DFT results

Ru (Fm-3m), uniaxial strain ⊥ (111), zero transverse strain | r²SCAN | longitudinal stiffness coefficient in the linear elastic regime: 673 GPa